| compound | symmetry | system | functional | remark | ⁶⁷Zn quadrupolar coupling constant C_Q [MHz] | local spin population from Voronoi analysis [electrons] |
|---|---|---|---|---|---|---|
| InGaZnO4 | P2/m | vacancy of In, Ga and Zn ordered in rows, charge -1, spin 1, on the In site with 6 O at a mean 2.19 Å, about C2h symmetry, nucleus: Zn with 5 O at 1.96 to 2.21 Å, 2.02 Å from the atom with the most spin, mean of 2 alike | PBEsol on HSE06 geometries | this charge is never the stable one | -13.0 | 0.046 |
| ZnO | - | nitrogen-vacancy pair (N_{O}–V_{Zn}), charge -2, spin 1/2, about Cs symmetry, nucleus: Zn with 1 N at 1.90 Å and 3 O at 1.98 to 2.03 Å, 1.9 Å from the atom with the most spin, mean of 2 alike | PBEsol on HSE06 geometries | - | -21.1 | 0.022 |